* Y3AsTe3 in P6_3/m: r2SCAN+rVV10 centre of gravity of the occupied Te 5s states with respect to the top of the valence band -10.82 eV, number of electrons in occupied 5p states per Te atom 4.6, centre of gravity of the occupied Te 5p states with respect to the top of the valence band -2.36 eV